Calculated properties

Li2Sn4Sb3 (R-3m) by DFT-PBEsol -> magnetization M 0.00 μ_B/atom
ZrSiI (P4/nmm) by r2SCAN+rVV10 -> magnetization M 0.00 μ_B/atom
TiIrAl (P-62m) by DFT-r2SCAN -> magnetization M 0.00 μ_B/atom
trigonal Li7B2 (#164) by DFT-r2SCAN -> magnetization M 0.00 μ_B/atom
orthorhombic LaPbSrF7 (#44) by DFT-r2SCAN -> magnetization M 0.00 μ_B/atom
CaFe2O4-type strontium yttrate by DFT-r2SCAN -> magnetization M 0.00 μ_B/atom
orthorhombic Y2Se2S (#71) by r2SCAN+rVV10 -> magnetization M 0.00 μ_B/atom
elpasolite cesium lithium yttrium bromide by r2SCAN+rVV10 -> magnetization M 0.00 μ_B/atom
tetragonal LiInO2 (lithium indate) (#141) by DFT-HSE06 -> magnetization M 0.00 μ_B/atom
HI (C2/c) by r2SCAN+rVV10 -> magnetization M 0.00 μ_B/atom
monoclinic Tl2LaSrAs3 (#11) by r2SCAN+rVV10 -> magnetization M 0.00 μ_B/atom
tetragonal TcLaAsO (#129) by DFT-r2SCAN (remark: the magnetic order is undecided) -> magnetization M 0.20 μ_B/atom